First-principles data

According to DFT (r2SCAN), cubic Ti₃Mo in Fm3̄m has a site magnetic moment (max.) of 1.08 μ_B, a μ_0M of 0.47 T and an abs(P(E_F)) of 18 %.
At the DFT (r2SCAN) level, trigonal VTeSe in P3m1 (remark: the magnetic order is undecided) shows a site magnetic moment (max.) of 1.41 μ_B, a μ_0M of 0.20 T, an abs(P(E_F)) of 69 % and a min(E_non-FM) − E_FM of 2 meV per magnetic atom.